With PBE, we obtain for Co$_{3}$FeS$_{8}$ in R$\bar{3}$ (+1% equibiaxial strain in (0001)) an a of 7.820 Å, a unit-cell parameter c of 9.426 Å, a ρ of 4.881 g/cm^3, a mean nearest-neighbour distance of 2.216 Å, a shortest bond length from S to its first coordination sphere of 2.126 Å and a maximum first-shell bond length around sulfur of 2.318 Å.
Calculations on Ni$_{4}$HfCaSi$_{4}$ in C2/m (-2% [100] uniaxial strain) with PBEsol yield an a of 10.03 Å, a unit-cell parameter b of 3.862 Å, a unit-cell parameter c of 7.721 Å, a ρ of 6.759 g/cm^3, a mean nearest-neighbour distance of 2.374 Å and a shortest bond length from Ni to its first coordination sphere of 2.217 Å.